First-principles data

Calculations on cubic Zr6AgZn (Pm-3, No. 200) with r2SCAN meta-GGA yield a DOS near E_F (about ±0.2 eV) of 1.114 states/eV per atom. Calculations on rhombohedral CdHg3Zn3Te7 (R3m, No. 160) with r2SCAN meta-GGA yield a hole effective mass (harmonic mean over directions) of 0.106 m_e.